{"formula": "hafnium substitution for nickel at the NiSi(101)/Si(111) interface", "case": "1.95×10¹⁴ atoms/cm²", "xc": "r2SCAN", "remark": "another sort of site lies lower; a lone dopant may differ; an idealized interface; this method failed its lab check", "E_seg (relative to bulk NiSi) [eV]": -2.11, "dopant-induced shift of the electron Schottky barrier [eV]": 0.10}